Simulation summary

[hybrid DFT (HSE06)] indium aluminum gallium arsenide InAl2Ga2As5 (Imm2, No. 44): highest zone-centre vibration of the computed cell = 360.8 cm⁻¹
[DFT (r2SCAN)] lithium rhodium oxide Li3RhO4 (Cmmm, No. 65), +2% biaxial strain in the (010) plane, other dimensions held: highest zone-centre vibration of the computed cell = 674.5 cm⁻¹, largest spin moment on one atom = 0.940 μB, energy relative to the unstrained cell = 4.892 meV/atom, mean in-plane stress, positive in tension = 4.235 GPa
[EAM (force field)] NiPt3Al8 intermetallic (Pm-3m, No. 221): highest zone-centre vibration of the computed cell = 311.9 cm⁻¹, energy of mixing from PtAl2 and NiAl2 in the Fm-3m structure = 7.475 meV/atom
[MACE-MPA-0 (machine-learned potential)] CuPt intermetallic (Pmma, No. 51): highest zone-centre vibration of the computed cell = 209.6 cm⁻¹